Mn3AlAs3 in C2221 | r2SCAN+rVV10 | total magnetic moment per atom: 0.00 Bohr magnetons per atom